First-principles data

Formula  Case  Functional  Remark  Result
amorphous SiO$_2$ with a surface OH density of 4.1 nm⁻²  etch step (*O)3SiF + CH2F2(g) → (*O)2SiF2 + *OCH2F (CH2F2 breaking the Si-O back bond), cleavage of the 1.63 Å bond of the Si initially coordinated by F at 1.58 Å and O at 1.60, 1.61 and 1.63 Å, cell area 1.45 nm²  HSE06-D3(BJ)//r2SCAN+rVV10  r2SCAN+rVV10 missed its lab check on barriers; a lower path may exist; one patch of a glass that a learned potential made; one site of one small amorphous model; the reference surface relaxed to a lower form; the surface is metastable, as it has a lower form  activation barrier (from the adsorbed state) 2.79 eV; transition-state energy (relative to the separated reactants) 2.43 eV; reverse barrier 3.73 eV; overall barrier (largest rise from any state to a later one) 2.79 eV
clean TiN (100) facet  reaction Hacac → acac* + H* (by O-H scission, with the H going to the surface's N; Hacac = acetylacetone (enol)), supercell area of 1.16 nm²  rev-vdW-DF2//r2SCAN+rVV10  r2SCAN+rVV10 missed its lab check on barriers; a structure isn't fully relaxed  activation barrier (from the adsorbed state) 0.78 eV; transition-state energy (relative to the separated reactants) -0.92 eV
amorphous TiO$_2$ with 4.1 OH/nm²  reaction SiMe3(NMe2) → SiMe3* + NMe2* (SiMe3(NMe2) = (dimethylamino)trimethylsilane), supercell area of 1.46 nm²  HSE06-D3(BJ)//r2SCAN+rVV10  r2SCAN+rVV10 missed its lab check on barriers; one patch of a glass that a learned potential made  activation barrier (from the adsorbed state) 0.92 eV; transition-state energy (relative to the separated reactants) -0.35 eV
bare Ru(0001)  reaction C5HF6O2* + H2O → Hhfac + OH* at a full inhibitor layer of hexafluoroacetylacetone (enol) (bound by Hhfac → C5HO2F6* + ½ H2; 2.5 per nm²), 1.57 nm² cell  rev-vdW-DF2//r2SCAN+rVV10  r2SCAN+rVV10 missed its lab check on layers' densities and losses; includes a rearrangement of the surface  activation barrier (from the adsorbed state) 0.72 eV
hydroxylated α-Al$_2$O$_3$(0001) surface (15.3 bridging OH nm⁻²)  reaction O-H* + O-SiH2Cl* → (O)2SiH2* + HCl (later ligand exchange; following O-H* + SiH2Cl2 → O-SiH2Cl* + HCl; the grafted Si is bonded to one O of the surface), surface supercell of 1.37 nm²  RPBE//r2SCAN+rVV10  r2SCAN+rVV10 missed its lab check on barriers  activation barrier 0.62 eV; reverse barrier (from an intermediate) 0.15 eV; overall barrier (largest rise from any state to a later one, desorption included) 0.62 eV
silicon (100)-(2×1) with a single chlorine on each dimer atom  etch step (*Si)SiCl3 + Cl(g) → *Si• + SiCl4(g) (Cl• breaking the last Si-Si back bond; once the site has reacted with 2 Cl2; Ge in place of one of the site's Si neighbours), cell area 1.18 nm²  RPBE//r2SCAN+rVV10  r2SCAN+rVV10 missed its lab check on barriers; a lower path may exist; includes the strain of a crowded layer; semilocal DFT tends to lower or remove radicals' barriers  activation barrier (from the adsorbed state) 0.48 eV; reverse barrier (from the adsorbed products) 6.08 eV
otherwise H-passivated Ge(110) surface  reaction SiH2Cl* → SiH* + HCl(g) (elimination from an adsorbed fragment; the group's Cl leaves with one of its own H atoms) at two bonded surface atoms (Ge-SiH2Cl and Ge-H), surface supercell of 1.36 nm²  HSE06-D3(BJ)//r2SCAN+rVV10  not checked against measurements  activation barrier 2.73 eV; reverse barrier (from the adsorbed products) 0.27 eV; overall barrier (largest rise from any state to a later one, desorption included) 2.79 eV
4H-SiC(000$\bar{1}$):H  reaction SiCl2(g) + H* → SiHCl2* (insertion in a surface bond) at a surface C atom, surface supercell of 0.98 nm²  r2SCAN+rVV10  not checked against measurements  activation barrier (from the adsorbed state) 1.69 eV; transition-state energy (relative to the separated reactants) 1.34 eV; reverse barrier 3.41 eV; overall barrier (largest rise from any state to a later one) 1.69 eV
amorphous WO$_3$ with 4.1 OH/nm² (model of the native oxide on W)  reaction butanal → C4H7O* + H* (by C-H scission), supercell area of 1.46 nm²  HSE06-D3(BJ)//r2SCAN+rVV10  r2SCAN+rVV10 missed its lab check on barriers; a higher saddle may lie on the way; an unconfirmed saddle; its electronic state is in doubt; one patch of a glass that a learned potential made  activation barrier (from the adsorbed state) 2.38 eV; transition-state energy (relative to the separated reactants) 1.38 eV
monoclinic ZrO$_2$($\bar{1}$11) with a bridging hydroxyl coverage of 4.5 OH/nm²  reaction O-H* + O-Hf(C5H5)(NMe2)2* → (O)2Hf(C5H5)(NMe2)* + HNMe2 (later ligand exchange; following O-H* + HfCp(NMe2)3 → O-Hf(C5H5)(NMe2)2* + HNMe2; the grafted Hf is bonded to two O of the surface), surface supercell of 1.33 nm²  rev-vdW-DF2//r2SCAN+rVV10  r2SCAN+rVV10 missed its lab check on barriers  activation barrier 0.38 eV; reverse barrier (from the adsorbed products) 0.45 eV; overall barrier (largest rise from any state to a later one, desorption included) 0.38 eV
AlN(10-10), with one NH2 on each top Al and one H on each top N  reaction N-H* + SiMe3(NMe2) → N-SiMe3* + HNMe2 (first ligand exchange), 0.93 nm² cell  rev-vdW-DF2//r2SCAN+rVV10  r2SCAN+rVV10 missed its lab check on barriers  activation barrier (from the adsorbed state) 1.81 eV; transition-state energy (relative to the separated reactants) 1.31 eV; reverse barrier (from the adsorbed products) 1.81 eV; overall barrier (largest rise from any state to a later one, desorption included) 1.81 eV
GaN(0001), with OH on three in four of the top Ga atoms and H2O on the rest  etch step *Ga + *OH + HCl(g) → *Ga-Cl + H2O(g) (HCl turning OH into H2O), 1.05 nm² cell  r2SCAN+rVV10  not checked against measurements; a higher saddle may lie on the way; other bonds change too; the polar slab has an unscreened field; the saddle covers only a later part of the step; the saddle may be that of another motion; the surface is metastable, as it has a lower form  activation barrier (from the start of the path) 0.07 eV; transition-state energy (relative to the separated reactants) -0.57 eV